According to DFT (LDA), monoclinic CoNiBr4 in C2/m, #12 has a largest spin moment on one atom of 2.087 μB.